Calculated properties

DFT (PBE) gives Fe2Co2Pd3Ni (P2/m) (-1.6% biaxial strain in the (001) plane) a density of states within about 0.2 eV of the Fermi level of 0.878 states/eV per atom, a spin polarisation near the Fermi level of -68.98 %, a largest spin moment on one atom of 2.919 μB, an energy relative to the unstrained cell of 8.314 meV/atom and a mean in-plane stress, positive in tension of -6.537 GPa. revPBE gives MgZr3 (No. 223) (remark: doubtful) a density of states within about 0.2 eV of the Fermi level of 1.046 states/eV per atom. DFT (r2SCAN) predicts that NbTaC2 (No. 59) (remark: doubtful) has a density of states within about 0.2 eV of the Fermi level of 0.315 states/eV per atom. DFT (PBE) gives a nanosheet of NbSSe a density of states within about 0.2 eV of the Fermi level of 0.765 states/eV per atom. DFT (PBEsol) predicts that TiAg (Pm-3m) has a density of states within about 0.2 eV of the Fermi level of 0.938 states/eV per atom, a mean Fermi velocity of 2.833 10⁵ m/s, a spin polarisation near the Fermi level of -2.93 % and a largest spin moment on one atom of 0.666 μB. DFT-LDA gives MoNbS4 (No. 187) (uniaxial strain ε = +1% along [11-20]) a density of states within about 0.2 eV of the Fermi level of 0.437 states/eV per atom. DFT (r2SCAN) gives Nb4TaN5 (No. 187) (+2.4% biaxial strain parallel to (11-20)) a density of states within about 0.2 eV of the Fermi level of 0.054 states/eV per atom and a mean in-plane stress, positive in tension of 17.10 GPa. WC gives BiSnSbSe4 (No. 160) (uniaxial strain ε = +1% along [0001]) a density of states within about 0.2 eV of the Fermi level of 0.377 states/eV per atom. DFT (PBEsol) predicts that PbGaLa (No. 194) has a density of states within about 0.2 eV of the Fermi level of 0.318 states/eV per atom. AM05 gives MnBiO3 (No. 160) a density of states within about 0.2 eV of the Fermi level of 0.132 states/eV per atom, a spin polarisation near the Fermi level of 99.86 % and a largest spin moment on one atom of 3.606 μB. As measured, MnBiO3 (monoclinic perovskite, C2) has an ordered moment of 3.2 μB (for Mn, 20 K, neutron powder diffraction). DFT (PBE) gives PbZr3Hf2 (No. 187) a density of states within about 0.2 eV of the Fermi level of 0.755 states/eV per atom. DFT-LDA predicts that PtSe2 (P-3m1) (on the lattice of PtS2) has a density of states within about 0.2 eV of the Fermi level of 0.258 states/eV per atom. DFT (PBE) predicts that AuCuSn2 (Pnnm) (+2% uniaxial strain along [001]) has a density of states within about 0.2 eV of the Fermi level of 0.333 states/eV per atom, an energy relative to the unstrained cell of 1.510 meV/atom and a uniaxial stress, positive in tension of 1.326 GPa. DFT-LDA gives tetrataenite (NiFe) a density of states within about 0.2 eV of the Fermi level of 0.675 states/eV per atom, a mean Fermi velocity of 4.326 10⁵ m/s, a spin polarisation near the Fermi level of -17.42 % and a largest spin moment on one atom of 2.419 μB. In the lab, Fe0.5Ni0.5 (alloy, Fm-3m) shows an ordered moment of 2.54 μB (single crystal, for Fe, 300 K, disordered, neutron scattering). vdW-DF gives SnZnSSe (No. 38) (under 6 GPa) a density of states within about 0.2 eV of the Fermi level of 0.208 states/eV per atom and a mean Fermi velocity of 4.129 10⁵ m/s. DFT (PBEsol) predicts that Cu2NiCo (No. 44) (uniaxial strain ε = +3% along [001]) has a density of states within about 0.2 eV of the Fermi level of 1.109 states/eV per atom, a mean Fermi velocity of 2.438 10⁵ m/s, a spin polarisation near the Fermi level of -66.36 %, a largest spin moment on one atom of 1.567 μB, an energy relative to the unstrained cell of 6.734 meV/atom and a uniaxial stress, positive in tension of 6.551 GPa. DFT (PBE) predicts that MoHfCN (No. 160) (lattice parameters set to TiMoCN values) has a density of states within about 0.2 eV of the Fermi level of 0.333 states/eV per atom and a mean Fermi velocity of 5.871 10⁵ m/s. PBE+D3(BJ) gives TiVCl6 (P-31m) (+1.6% uniaxial strain along [0001], other dimensions held) a density of states within about 0.2 eV of the Fermi level of 0.621 states/eV per atom, a spin polarisation near the Fermi level of 66.06 %, a largest spin moment on one atom of 1.901 μB and a uniaxial stress, positive in tension of 1.098 GPa. DFT (PBE) predicts that a nanosheet of PtZrSe3Te (+1% equibiaxial in-plane strain) (remark: doubtful) has a density of states within about 0.2 eV of the Fermi level of 0.203 states/eV per atom. DFT (r2SCAN) predicts that Si4Ge3C (No. 6) has a density of states within about 0.2 eV of the Fermi level of 0.107 states/eV per atom. rSCAN gives HfRuNiSi2 (I-4m2) a density of states within about 0.2 eV of the Fermi level of 0.420 states/eV per atom. DFT-LDA predicts that CrFe2Al (Fm-3m) has a density of states within about 0.2 eV of the Fermi level of 1.388 states/eV per atom, a mean Fermi velocity of 1.331 10⁵ m/s and a largest spin moment on one atom of 0.000 μB. DFT (PBEsol) predicts that TcReO6 (No. 123) has a density of states within about 0.2 eV of the Fermi level of 0.248 states/eV per atom. DFT (r2SCAN) predicts that Zr3CN (No. 161) has a density of states within about 0.2 eV of the Fermi level of 0.719 states/eV per atom.